First-principles data

ThSiO4 (P21/c) by DFT-r2SCAN -> rigidity modulus 72 GPa, elastic modulus 187 GPa
Cs₄Na₃CaAu₈ (Pm) by DFT-r2SCAN -> ρ 7.07 g/cm³, decomposition energy ΔEd (compound minus competing phases) 59 meV atom⁻¹, cohesive energy (E_coh) 2.58 eV atom⁻¹, electronic DOS g(EF) 0.37 per eV per atom
Cu₂AlBSe₄ (I-4) by DFT-HSE06 -> calculated minimum direct band gap 2.65 eV, calculated band gap including spin-orbit coupling 2.60 eV
GaO (110) surface (Imm2) by DFT-r2SCAN -> γ_surf 1.06 J/m^2
ordered Ge₀.₈₇₅Si₀.₁₂₅F₄ (I-43m) by optB86b-vdW -> total magnetic moment per atom 0.00 μB/atom
Sc₂ZnN (P4/nmm) by DFT-r2SCAN -> highest magnetic moment on any atom 0.31 μ_B, magnetization 0.21 T, abs(P(EF)) 45 %
maslovite (BiPtTe) by DFT-r2SCAN -> K0 95 GPa
Sc₂Ti₂O₇ (111) surface (C2/m) by r2SCAN+rVV10 -> ionization potential (IP) 6.97 eV